Computed values

According to HSE06 on r2SCAN geometries, an In atom (bonded to 5 O; to 6 O without the defect; 2.54 Å from the defect) at an O vacancy (charge +2; the missing O was bonded to 3 In and 1 Ga; nearest metals In at 2.1 Å, Ga at 2.3 Å, In at 2.5 Å, In at 3.0 Å and Ga at 3.3 Å) in amorphous form of InGaZnO4 (remark: such values missed their lab check, which had only other elements; a learned potential made the glass; includes a lasting rearrangement of the glass) has a ¹¹⁵In quadrupolar coupling constant C_Q of -216 MHz.